Computed values

Within DFT-r2SCAN, MgHfIrPd (space group F-43m) is found to have an energy of formation of -0.82 eV/atom.
Within r²SCAN+U, Na3NiSc2O6 (space group #12) is found to have an energy of formation of -2.53 eV/atom.
Within DFT-r2SCAN, La2PdPtSn4 (space group #6) is found to have an energy of formation of -0.90 eV/atom.
Within DFT-r2SCAN, SnO2 (space group #62) is found to have an energy of formation of -1.75 eV/atom. As measured, SnO2 (tetragonal, P42/mnm) has a formation enthalpy of -577.63 kJ/mol, or -1.9956 eV/atom (298 K).
PtCOI2 (space group #15) was studied in r²SCAN+rVV10, where its energy of formation equals -0.41 eV/atom.
Sc2RhGeSi (space group #12) was studied in DFT-r2SCAN, where its energy of formation equals -1.06 eV/atom.
Within r²SCAN+U, K2Co3F8 (space group #12) is found to have an energy of formation of -2.56 eV/atom.
Within DFT-r2SCAN, PdPtF5 (space group #15) is found to have an energy of formation of -1.35 eV/atom.